First-principles data

Within r2SCAN+rVV10, an inhibitor layer of benzoic acid (bound by PhCOOH → C7H5O2* + ½ H2) on bare Cu(111) (1.48 nm² cell) (remark: this method missed its lab check on layers' densities and losses) is found to have a saturation coverage (until sites run out or further molecules gain over 0.6 eV less than the first) of 5.4 molecules per nm².
Within HSE06-D3(BJ)//r2SCAN+rVV10, an inhibitor layer of methanethiol (bound by MeSH + OH* → CH3S* + H2O) on amorphous Al2O3 surface bearing 7.2 OH groups per nm² (lateral cell area: 1.11 nm²) (remark: r2SCAN+rVV10 missed its lab check on layers' densities and losses; one patch of a glass that a learned potential made; the full layer is unfavourable at 200 °C and 100 Pa; the slab has a lower form) is found to have a saturation coverage (until sites run out or further molecules gain over 0.5 eV less than the first) of 5.4 molecules per nm².
An inhibitor layer of octylphosphonic acid (bound by OctPO3H2 + OH* → PC8H18O3* + H2O) on methylated amorphous SiO2 (a model of SiOCH), with 2.8 Si-CH3 and 1.4 OH per nm² (1.45 nm² cell) was studied in HSE06-D3(BJ)//r2SCAN+rVV10 (remark: r2SCAN+rVV10 missed its lab check on layers' densities and losses; another form might fill its gaps; one patch of a glass that a learned potential made; the slab may have a lower form), where its saturation coverage (until sites run out or further molecules gain over 0.7 eV less than the first) equals 0.7 molecules per nm².
An inhibitor layer of chlorotrimethylsilane (bound by SiMe3Cl → SiC3H9* + Cl*) on bare Mo(110) (1.54 nm² cell) was studied in RPBE//r2SCAN+rVV10 (remark: r2SCAN+rVV10 missed its lab check on layers' densities and losses; its electronic state is in doubt), where its saturation coverage (until sites run out or further molecules gain over 0.7 eV less than the first) equals 2.0 molecules per nm².
Within RPBE//r2SCAN+rVV10, an inhibitor layer of trimethylamine (bound by NMe3 → C3H8N* + ½ H2) on clean TiN(100) (lateral cell area: 1.78 nm²) (remark: r2SCAN+rVV10 missed its lab check on layers' densities and losses; its electronic state is in doubt; this layer may not form) is found to have a saturation coverage (until sites run out or further molecules gain over 0.5 eV less than the first) of 2.8 molecules per nm².
Within r2SCAN+rVV10, an inhibitor layer of aniline (bound by aniline + OH* → C6H6N* + H2O) on amorphous HfO2 surface bearing 6.7 OH groups per nm² (lateral cell area: 1.19 nm²) (remark: this method missed its lab check on layers' densities and losses; one patch of a glass that a learned potential made; the full layer is unfavourable at 200 °C and 100 Pa) is found to have a saturation coverage (until sites run out or further molecules gain over 0.6 eV less than the first) of 4.2 molecules per nm².
An inhibitor layer of octylphosphonic acid (bound by OctPO3H2 + NH2* → PC8H18O3* + NH3) on amorphous Si3N4, surface groups: 4.3 NH2/nm² + 4.3 NH/nm² (lateral cell area: 1.16 nm²) was studied in ωB97M-V//r2SCAN+rVV10 (remark: r2SCAN+rVV10 missed its lab check on layers' densities and losses; one patch of a glass that a learned potential made; the slab has a lower form), where its saturation coverage (until sites run out or further molecules gain over 1.0 eV less than the first) equals 4.3 molecules per nm².
An inhibitor layer of methanethiol (bound by MeSH → CH3S* + ½ H2) on clean W(110) (lateral cell area: 1.48 nm²) was studied in rev-vdW-DF2//r2SCAN+rVV10 (remark: r2SCAN+rVV10 missed its lab check on layers' densities and losses; its electronic state is in doubt), where its saturation coverage (until sites run out or further molecules gain over 2.0 eV less than the first) equals 8.1 molecules per nm².
Within optB88-vdW//r2SCAN+rVV10, an inhibitor layer of butanoic acid (bound by nPrCOOH → C4H7O2* + ½ H2) on clean Ru(0001) (lateral cell area: 1.57 nm²) (remark: r2SCAN+rVV10 missed its lab check on layers' densities and losses) is found to have a saturation coverage (until sites run out or further molecules gain over 1.3 eV less than the first) of 6.3 molecules per nm².